First-principles data

* HfZr3Ni2Ge2Si2 (Cm), -1.5% biaxial strain in the (010) plane: MACE-MPA-0 (machine-learned potential) cell volume per atom 16 Å³/atom
* Nb2 S2 Se2 Te2 W1 (P3m1): rVV10 cell volume per atom 23 Å³/atom
* ordered Ge0.5Sn0.5Te0.25S0.25Se0.5 (Cm): r²SCAN+rVV10 cell volume per atom 26 Å³/atom
* In1 Sb1 Te2 (R-3m): PET-OMAD-S (machine-learned potential) cell volume per atom 31 Å³/atom